With r2SCAN+rVV10, we obtain for the reaction Zn(C2H5)2(g) → ZnC2H5* + C2H5* (dissociative adsorption; ZnC2H5 goes to the P atom and C2H5 to the In atom) at two top atoms that face each other across a trough (bare In and bare P) on bare InP(110) (periodic cell with a 1.47 nm² cross section) (remark: so low a frequency is only rough) a lower bound on the transition state's imaginary frequency of 185 cm-1. With r2SCAN+rVV10, we obtain for the reaction Cl* + H* → HCl(g) (recombinative desorption) at two top atoms that face each other across a trough (Ga-Cl and P-H) on otherwise pristine GaP(110) surface (periodic cell with a 1.25 nm² cross section) (remark: the saddle may be that of another motion; so low a frequency is only rough) a lower bound on the transition state's imaginary frequency of 174 cm-1. With r2SCAN+rVV10, we obtain for the reaction O-H* + O-PO(OMe)2* → (O)2PO(OMe)* + MeOH (later ligand exchange; following O-H* + PO(OMe)3 → O-PO(OMe)2* + MeOH; the grafted P is bonded to one O of the surface) on OH-terminated amorphous SiO2 (4.1 OH nm⁻²) (periodic cell with a 1.45 nm² cross section) (remark: one patch of a glass that a learned potential made) a lower bound on the transition state's imaginary frequency of 808 cm-1. With r2SCAN+rVV10, we obtain for the etch step *Al + *NH2 + HF(g) → *Al-F + NH3(g) (HF turning NH2 into NH3; once the site has reacted with 1 HF) on AlN(10-10) with each surface Al terminated by one F and each surface N by one H (periodic slab with a lateral area of 0.93 nm²) (remark: the saddle covers only a later part of the step; so low a frequency is only rough) a lower bound on the transition state's imaginary frequency of 85 cm-1. With r2SCAN+rVV10, we obtain for the etch step (*Si)3Si(OH) + H2O(g) + NH3(g) → (*Si)2Si(OH)2 + *SiH + NH3(g) (H2O breaking the Si-Si back bond, with NH3 as the proton's relay) on Si(111) with a monolayer of H (one on each outermost Si atom) (periodic slab with a lateral area of 1.15 nm²) (remark: the saddle covers only part of the step) a lower bound on the transition state's imaginary frequency of 1147 cm-1. With r2SCAN+rVV10, we obtain for the reaction InMe3 → InMe2* + Me* (dissociative adsorption) on clean m-HfO2(-111) (periodic cell with a 1.31 nm² cross section) (remark: the saddle may be that of another motion; so low a frequency is only rough) a lower bound on the transition state's imaginary frequency of 56 cm-1. Calculations on the etch step (*Ge)2(*SiH)Ge• + CCl4(g) → (*Ge)2(*SiH)GeCl + CCl3(g) (the dangling bond taking Cl from CCl4) on (100)-oriented Si0.5Ge0.5 with a 2×1 surface whose dimer atoms each carry one H (periodic slab with a lateral area of 1.22 nm²) with r2SCAN+rVV10 (remark: one random arrangement of the alloy; so low a frequency is only rough) yield a lower bound on the transition state's imaginary frequency of 91 cm-1.